First-principles data

formula; case; method; remark; base-10 logarithm of the per-site net rate in s⁻¹ at 250 °C, assuming no competing reactions; base-10 logarithm of the per-site net rate in s⁻¹ at 400 °C, assuming no competing reactions; base-10 logarithm of the per-site net rate in s⁻¹ at 550 °C, assuming no competing reactions
amorphous SiO2 with 4.1 OH per nm²; "reaction [C2H3O2]* + MoF6 → F* + [C2H3O2]MoF5 at a full inhibitor layer of acetic acid (bound by AcOH + OH* → C2H3O2* + H2O; 3.4 per nm²), 1.45 nm² cell, gas at 10 Pa"; transition-state theory on HSE06-D3(BJ)//r2SCAN+rVV10; "not checked against measurements; an unconfirmed saddle; one patch of a glass that a learned potential made; the separated products may be too high; the slab has a lower form; with estimated vibrations"; -13.3; -10.7; -9.0